Computed values

Task: estimate the PBE+D3(BJ) result for a free-standing 2D crystal of ordered In0.5Ga0.5Se in P63mc (2 layers).
Answer: cleavage energy E_cl 0.31 J/m^2

Task: estimate the r²SCAN+D3(BJ) result for a free-standing 2D crystal of ordered In0.5Ga0.5S in P63mc (4 layers).
Answer: cleavage energy E_cl 0.29 J/m^2

Q: What does PBE+D3(BJ) give for a free-standing 2D crystal of ordered Sb2Se1.5Te1.5 in Pmn21 (2 layers)?
A: The cleavage energy E_cl is 0.60 J/m^2.

Q: What does PBE+D3(BJ) give for a free-standing 2D crystal of MoSeTe in Cm (3 layers)?
A: The cleavage energy E_cl is 0.57 J/m^2.

Q: What does rVV10 give for a free-standing 2D crystal of orthorhombic PdS2 (2 layers)?
A: The cleavage energy E_cl is 0.51 J/m^2.

Q: What does r²SCAN+D3(BJ) give for a free-standing 2D crystal of Mo2WS3Se3 in Cm (2 layers)?
A: The cleavage energy E_cl is 0.45 J/m^2.

Q: What does PBE+D3(BJ) give for a free-standing 2D crystal of SnSSe in C2/m (2 layers)?
A: The cleavage energy E_cl is 0.35 J/m^2.

Task: estimate the DFT-LDA result for a free-standing 2D crystal of alpha-SnSe (1 layer) (remark: doubtful).
Answer: cleavage energy E_cl 0.45 J/m^2